Calculated properties

Crystal & Space group & Case & Theory & Result \\
\hline
MgScTiS4 (magnesium scandium titanium sulfide) & Imma, no. 74 & neutral scandium-on-magnesium antisite defect, supercell of 28 atoms & HISS & total magnetic moment per cell 5 μ_B; highest spin moment of any atom 1.207 μ_B \\
Ti6CN2 & P4_2/mnm, no. 136 & (0 0 1)-oriented surface, t_film = 13.7 Å & DFT-r2SCAN & density of states N(E) averaged over approximately EF ± 0.2 eV 0.681 states/eV per atom \\